Calculated properties

RuLiSb$_{2}$O$_{6}$ [#146] | DFT (PBEsol) | bulk modulus: 73 GPa
Co2MnIn [Fm-3m] | DFT (PBEsol) | bulk modulus: 181 GPa
Cu$_{3}$Ni$_{2}$Pt [#187] | DFT (PBEsol) | bulk modulus: 207 GPa
In$_{2}$AgSr [#160] | PET-OMAD-S (machine-learned potential) | bulk modulus: 39 GPa
Ga$_{3}$IrY$_{2}$ [#8] | PET-OMAD-S (machine-learned potential) | bulk modulus: 95 GPa
NiLaCa$_{2}$Sr [#123] | DFT (PBEsol) | bulk modulus: 29 GPa
Al$_{5}$P$_{3}$Sb$_{2}$ [#119] | DFT (PBEsol) | bulk modulus: 71 GPa
W2GeSi [Fm-3m] | MACE-MPA-0 (machine-learned potential) | bulk modulus: 244 GPa